First-principles data

We ran rev-vdW-DF2 on the surface reaction Al(N(CH3)2)Cl(ads) → Al(N(CH3)2)(ads) + Cl(ads) on NiAl(110) with Al/Ni termination (remark: this method puts whole depositions too far uphill) and found that its reaction energy (each species adsorbed separately) is 0.96 eV.
We ran r2SCAN+rVV10 on SiH4 adsorbed on bare Mo(110) (coverage 0.89 per nm², reacted: split into SiH (on Mo) and 3 × H (on Mo), 3 Si-H bonds opened) (remark: this method missed its lab check; other products may be lower) and found that its reactive adsorption energy from the gas (negative if exothermic) is -3.22 eV.
When a nickel-for-indium substitution in bixbyite In2O3 (charge -1, spin 1, on the In site with 6 O at a mean 2.18 Å, about S6 symmetry, nucleus: In with 6 O at 2.11 to 2.25 Å, 3.81 Å from the atom with the most spin, mean of 6 alike) is calculated with DFT-HSE06, the quadrupole coupling eQVzz/h of ¹¹⁵In is 136 MHz, the field-gradient asymmetry η is 0.67, the net spin on the atom (in its Voronoi cell) is 0.002 electrons and the net p spin on the atom (in its PAW sphere) is 0.001 electrons.
When tetragonal (P42/nmc) ZrO2 (clamped to the polar phase's (001) plane at -2% biaxial strain, in its own lowest orientation) is calculated with DFT-PBEsol (remark: the same calculation in r2SCAN+rVV10 missed its lab check), the energy relative to the polar Pca21 film is 15.4 meV per formula unit.
We ran HSE06 on r2SCAN geometries on a Zn atom (neighbours O at 1.89, 1.95, 1.97 and 2.03 Å; nearest metal Ga at 2.88 Å; 3.46 Å from the defect) at an O vacancy (charge +2; the missing O was bonded to 2 Ga and 1 Zn; nearest metals Ga at 2.2 Å, Zn at 2.3 Å, Ga at 2.6 Å, Zn at 3.0 Å and Ga at 3.3 Å) in reduced-density amorphous InGaZnO4 (ρ = 5.24 g cm⁻³) (remark: such values missed their lab check; a learned potential made the glass; the structure isn't a minimum in HSE06; includes a lasting rearrangement of the glass) and found that its quadrupole coupling C_Q of ⁶⁷Zn is 20.9 MHz and its field-gradient asymmetry η is 0.80.
When the reaction TaBr5* + AlCl2* → TaBr4* + AlBrCl2* on the Al-terminated Al3Ta(110) surface is calculated with rev-vdW-DF2 (remark: this method missed its lab check; further bonds break past the saddle; the top lies below the separated reactants or products), the activation barrier from the separately adsorbed reactants is -0.02 eV.
When the band of the bend of OH bonded to Si (the 2nd highest in wavenumber of 3 such; one mode per cell) at the reacting site after the step O-H* + HfCp(NMe2)3 → O-Hf(C5H5)(NMe2)2* + HNMe2 on α-cristobalite SiO2(101) with 4.9 single silanols per nm² (1.6 nm² cell) is calculated with DFT-PBEsol (remark: such values missed their lab check in r2SCAN+rVV10; the product may have lower forms), the harmonic wavenumber is 1095 cm-1.
We ran r2SCAN+rVV10//rev-vdW-DF2 on an HEtCp molecule adsorbed on the (111) surface of iridium (EtCpH: 1-ethylcyclopentadiene) (remark: the same calculation in rev-vdW-DF2 missed its lab check) and found that its adsorption energy (negative if bound) is -3.00 eV and its formation energy (against CH4(g) and H2(g)) is 5.03 eV.